DFT results

When ordered Ga0.5Al0.5N(11-20) surface in P3m1, No. 156 (film 7.9 angstroms in thickness) is calculated with DFT-PBE, the electron affinity is 3.48 eV.
We ran DFT (LDA) on Ge5C(11-20) surface in P3m1, No. 156 (film 7.5 angstroms in thickness) and found that its electron affinity is 4.68 eV.
We ran DFT-HSE06 on ordered AlP0.5Sb0.5(11-20) surface in R3m, No. 160 (film 6.2 angstroms in thickness) and found that its electron affinity is 4.96 eV.
We ran WC on the (110) surface of InN in F-43m (7.1 Å film) and found that its electron affinity is 4.72 eV. Experimentally, InN (P63mc) has an electron affinity of 5.8 eV.
We ran DFT-PBEsol on ordered Cd0.2Zn0.8S(11-20) surface in R3m, No. 160 (film 5.8 angstroms in thickness) and found that its electron affinity is 3.70 eV.
We ran DFT-PBEsol on Lu2YN3(010) surface in Immm, No. 71 (film 9.6 angstroms in thickness) and found that its electron affinity is 3.12 eV.
When ScPO4(100) surface in I-4, No. 82 (film 14.3 angstroms in thickness) is calculated with DFT-PBE, the electron affinity is 4.08 eV.
We ran DFT-PBEsol on Y2Sc3N5(110) surface in I4/mmm, No. 139 (film 9.3 angstroms in thickness) and found that its electron affinity is 3.24 eV.
When a two-dimensional (2D) nanosheet of Y2GeI2 in R-3m, No. 166 (1-layer) is calculated with PBE+D3(BJ), the electron affinity is 4.36 eV.
When a two-dimensional (2D) nanosheet of ordered Sc2S1.5Se1.5 is calculated with DFT-PBE, the electron affinity is 4.99 eV.
When In2CS(11-20) surface in R3m, No. 160 (film 11.5 angstroms in thickness) is calculated with DFT (LDA), the electron affinity is 4.79 eV.
We ran DFT-PBEsol on the (11-20) surface of MgGeN2 in P3m1 (8.0 Å film) and found that its electron affinity is 4.10 eV.